DFT results

[hybrid DFT (HSE06)] As2 Au1 La1 Zn1 in P3m1, no. 156, point defect v_Zn[0], 45-atom simulation cell: density of states within about 0.4 eV of the Fermi energy = 0.135 states/eV per atom
[DFT (PBEsol)] N1 V2 Zn1 in P6_3/mmc, no. 194: density of states within about 0.2 eV of the Fermi energy = 0.668 states/eV per atom, isotropic shear modulus μ (Hill approximation) = 117.2 GPa, VRH-averaged elastic modulus E = 290.0 GPa, C11 = 356.3 GPa, C12 = 78.67 GPa, C13 = 122.4 GPa